Simulation summary

When W5N6 (P63/mcm) is calculated with HSE06, intrinsic part, bands filled at 300 K, the spin Hall conductivity in HSE06 is -59 ħ/e S/cm and the spin Hall conductivity in HSE06 with the spin along its own flow is 83 ħ/e S/cm.